DFT results

DD-PBE0 on HSE06 geometries gives the magnesium–nitrogen complex (MgZr–NO) in monoclinic ZrO₂ (P2₁/c, no. 14) (charge 0, spin 1/2, on the O site with 3 Zr at a mean 2.09 Å, about C1 symmetry, nucleus: Zr with 7 O at 2.06 to 2.28 Å, 3.02 Å from the atom with the most spin) (remark: the isotropic part lacks core polarization) a b(⁹¹Zr) (axial hf coupling, A∥ = a + 2b) of -2.74 MHz. r2SCAN on HSE06 geometries predicts that the strontium–vacancy complex (SrHf–VO) in ordered Hf₀.₅Zr₀.₅O₂ (Pc, no. 7) (polar orthorhombic phase, Hf and Zr in alternate (001) planes, charge -1, spin 1/2, on the O site with 2 Hf and 1 Zr at a mean 2.11 Å, about C1 symmetry, nucleus: Zr with 7 O at 2.04 to 2.27 Å, 3.53 Å from the atom with the most spin) (remark: the isotropic part lacks core polarization; in a test radical the isotropic part was over 25% off the all-electron value) has a b(⁹¹Zr) (axial hf coupling, A∥ = a + 2b) of -0.68 MHz.